{"formula": "CuPt-ordered Ga2AsP", "xc": "optB86b-vdW", "magnetic moment per atom [μB/atom]": 0.00}
{"formula": "tetragonal TiTa2O7", "sg": "I-4m2", "xc": "r2SCAN", "magnetic moment per atom [μB/atom]": 0.00}
{"formula": "PdTl2", "sg": "P-3m1", "xc": "r2SCAN", "magnetic moment per atom [μB/atom]": 0.00}
{"formula": "trigonal Cs2Mg2(SO4)3", "sg": "P3", "xc": "r2SCAN", "magnetic moment per atom [μB/atom]": 0.00}
{"formula": "Ti3CuC2 MAX phase", "xc": "r2SCAN", "remark": "the magnetic order is undecided", "magnetic moment per atom [μB/atom]": 0.10}
{"formula": "orthorhombic AcPt2Ga3", "sg": "Cmcm", "xc": "r2SCAN", "magnetic moment per atom [μB/atom]": 0.00}
{"formula": "orthorhombic Ca2SnS4", "sg": "Cmmm", "xc": "r2SCAN", "magnetic moment per atom [μB/atom]": 0.00}
{"formula": "ilmenite-type ZnTiO3", "sg": "R-3", "xc": "r2SCAN+rVV10", "magnetic moment per atom [μB/atom]": 0.00}
{"formula": "monoclinic NiCuZn", "sg": "C2/m", "xc": "r2SCAN", "magnetic moment per atom [μB/atom]": 0.00}
{"formula": "orthorhombic Ba3Y2O5Se", "sg": "Pmm2", "xc": "r2SCAN", "magnetic moment per atom [μB/atom]": 0.00}
{"formula": "orthorhombic RbBaInTe3", "sg": "Cmcm", "xc": "r2SCAN+rVV10", "magnetic moment per atom [μB/atom]": 0.00}
{"formula": "hexagonal La2Tl", "sg": "P6_3/mmc", "xc": "PBE", "magnetic moment per atom [μB/atom]": 0.11}
{"formula": "LaInS2", "sg": "R-3m", "xc": "r2SCAN+rVV10", "magnetic moment per atom [μB/atom]": 0.00}
{"formula": "rhombohedral Zr2Sn2S7", "sg": "R-3m", "xc": "r2SCAN+rVV10", "magnetic moment per atom [μB/atom]": 0.00}
{"formula": "cubic Li2PdH6", "sg": "Fm-3m", "xc": "r2SCAN+rVV10", "magnetic moment per atom [μB/atom]": 0.00}
{"formula": "Zn3Be2Se5", "sg": "C2", "xc": "HSE06", "magnetic moment per atom [μB/atom]": 0.00}
{"formula": "monoclinic NaTaTe2", "sg": "P2_1/m", "xc": "r2SCAN+rVV10", "magnetic moment per atom [μB/atom]": 0.00}
{"formula": "orthorhombic GdSeBr", "sg": "Pmmn", "xc": "r2SCAN+rVV10", "magnetic moment per atom [μB/atom]": 0.00}
{"formula": "monoclinic Gd2O3", "sg": "C2/m", "xc": "r2SCAN", "remark": "the magnetic order is undecided", "magnetic moment per atom [μB/atom]": 0.00}
{"formula": "monoclinic Rb2CaHf11N16", "sg": "C2/m", "xc": "r2SCAN", "magnetic moment per atom [μB/atom]": 0.00}
{"formula": "tetragonal PbCe2N2", "sg": "I4/mmm", "xc": "r2SCAN", "magnetic moment per atom [μB/atom]": 0.00}
{"formula": "hexagonal CsPd3Pb5", "sg": "P6/mmm", "xc": "r2SCAN+rVV10", "magnetic moment per atom [μB/atom]": 0.00}
{"formula": "tetragonal Cs2Ni3RhAs4", "sg": "P-4m2", "xc": "PBE", "magnetic moment per atom [μB/atom]": 0.00}
{"formula": "ZrRuSb", "sg": "F-43m", "xc": "r2SCAN+rVV10", "magnetic moment per atom [μB/atom]": 0.00}